Compound & Symmetry & System & Theory & Remark & Result \\
\hline
intermetallic AuAgCuIn$_3$ & C2/m & $\mathrm{Vac_{Cu}}^{×}$, 36 atoms per supercell & GGA-PBEsol & - & DOS near E$_F$ (about ±0.4 eV) 0.345 states/eV per atom \\
intermetallic MgBi$_2$ & C2/m & $\mathrm{Vac_{Bi}}^{×}$ (12-fold site), 36 atoms per supercell & HSE & doubtful: the cells may differ in a second way, such as a distortion that only some of them made, so their differences needn't come from the stated change & DOS near E$_F$ (about ±0.4 eV) 0.331 states/eV per atom \\
barium gallium aluminum silicide (Ba$_2$GaAl$_4$Si$_3$) & P$\bar{4}$m2 & $\mathrm{Vac_{Ba}}^{×}$, 30 atoms per supercell & optB86b-vdW & - & DOS near E$_F$ (about ±0.4 eV) 0.301 states/eV per atom \\
intermetallic V$_2$RhPt$_5$ & Pbam & - & GGA-PBEsol & - & DOS near E$_F$ (about ±0.4 eV) 1.044 states/eV per atom; spin polarization near the Fermi level 55.11 %; maximum atom-resolved spin moment 1.179 Bohr magnetons \\
barium copper silicide (BaCuSi) & P2$_1$3 & - & GGA-PBEsol & - & DOS near E$_F$ (about ±0.4 eV) 0.559 states/eV per atom; Voigt–Reuss–Hill shear modulus 24.74 GPa; VRH-averaged elastic modulus E 64.89 GPa; elastic modulus C$_{11}$ 85.32 GPa; elastic modulus C$_{12}$ 43.48 GPa; elastic modulus C$_{44}$ 27.67 GPa \\
Ti4SnSiN2 & P-6m2 & O substituting for N, 1 in 8 & HSE & - & DOS near E$_F$ (about ±0.4 eV) 0.448 states/eV per atom \\
intermetallic Sc$_4$PdIn$_3$ & P4/mmm & $\mathrm{W_{Sc}}$ (12-fold site), 25% W-doped & AM05 & - & DOS near E$_F$ (about ±0.4 eV) 1.021 states/eV per atom \\
AuCu2SiS4 & I-42m & neutral Au vacancy, 32-atom cell & AM05 & doubtful: the average over energy may be far from the value at the Fermi level itself, and can even change the other way & DOS near E$_F$ (about ±0.4 eV) 0.581 states/eV per atom \\
intermetallic RbIn$_4$ & I4/mmm & - & GAM & - & DOS near E$_F$ (about ±0.4 eV) 0.368 states/eV per atom \\
intermetallic V$_4$MoPt$_5$ & P4/mmm & $\mathrm{Au_{Pt}}$ (site 2 of 3), 20% Au-doped & optB88-vdW & - & DOS near E$_F$ (about ±0.4 eV) 0.911 states/eV per atom \\
W2Ru3Co3 & P-6m2 & neutral W-on-Co antisite, 24-atom cell & mBEEF & - & DOS near E$_F$ (about ±0.4 eV) 0.816 states/eV per atom \\
Ca2La2InSnGe4 & P2/m & - & GGA-PBEsol & - & DOS near E$_F$ (about ±0.4 eV) 0.392 states/eV per atom; ΔH$_{mix}$ relative to La$_4$InSnGe$_4$ (P4/m) and Ca$_4$InSnGe$_4$ (P4/m) -15.75 meV atom⁻¹ \\
intermetallic RuCu$_8$Al$_3$ & P3m1 & $\mathrm{Vac_{Al}}^{×}$ (next to 13 Cu and 1 Ru), 48 atoms per supercell & GGA-PBEsol & - & DOS near E$_F$ (about ±0.4 eV) 0.359 states/eV per atom \\
platinum nickel silicide (PtNi$_3$Si$_4$) & P2$_1$/m & $\mathrm{Zn_{Si}}$ (next to 6 Ni and 2 Si), 1 in every 16 substituted & mBEEF & - & DOS near E$_F$ (about ±0.4 eV) 0.254 states/eV per atom \\
scandium niobium oxide (Sc$_6$NbO$_{12}$) & R$\bar{3}$ & - & r²SCAN & - & DOS near E$_F$ (about ±0.4 eV) 0.590 states/eV per atom \\
C1 Ge4 & P$\bar{1}$ & $\mathrm{In_{Ge}}$ (site 4 of 4), 1 in every 24 substituted & r²SCAN & - & DOS near E$_F$ (about ±0.4 eV) 0.083 states/eV per atom \\